Computed values

With DFT-r2SCAN, we obtain for La2Rh2PtSi3 (Amm2) (remark: metallic, and in good metals electrons carry most of the heat) a B/G of 2.04, a longitudinal elastic wave velocity (v_l) of 5.21 km s⁻¹, a S-wave velocity V_S of 2.83 km s⁻¹, an average sound velocity of 3.16 km s⁻¹, a T_D of 352 K and an amorphous limit of the lattice thermal conductivity of 0.85 W/(m·K).

With DFT-r2SCAN, we obtain for Er5Ni2In4 (Pbam) an Er–Ni nearest-neighbor distance of 2.70 Å, a Ni–In nearest-neighbor distance of 2.81 Å and an Er–In nearest-neighbor distance of 3.11 Å.

With DFT-r2SCAN, we obtain for Sc3InO (Cmcm) a mean Bader effective charge Q_B of Sc of 1.19 e, a mean Bader effective charge Q_B of In of -2.05 e and a mean Bader effective charge Q_B of O of -1.52 e.

Calculations on RbCeCu2F8 (I422) with r2SCAN+U yield an electric field gradient V_zz at Rb of 5.02 ×10²¹ V/m², a Rb-site field-gradient asymmetry parameter of 0.02, a modulus of the rubidium nuclear quadrupole coupling e²Qq/h of 16.2 MHz, a highest Rb NQR frequency of 8.11 MHz, an electric field gradient V_zz at Cu of -11.8 ×10²¹ V/m² and a Cu-site field-gradient asymmetry parameter of 0.04.